Calculated properties

According to TASK, O vacancy decorated with 2 H atoms near the amorphous SiO₂/amorphous InGaZnO₄ interface (3.3 Å into the amorphous InGaZnO4 from interface 1) (remark: one site in one model; shallow levels aren't counted; the passivant doesn't stay bonded at the defect; includes a wider rearrangement of the stack) has a stable charge with the Fermi level at the VBM of amorphous InGaZnO4 of 4 e and a stable charge with the Fermi level at the CBM of amorphous InGaZnO4 of 2 e.
At the PBE0-D3(BJ) level, the gas-phase reaction Si(vinyl)Cl3 → SiHCl3 + C2H2 (remark: not checked against measurements) shows an activation enthalpy at 298 K (one step) of 371.6 kJ/mol and an activation entropy at 298 K and 1 bar (one step) of -6 J/(mol K).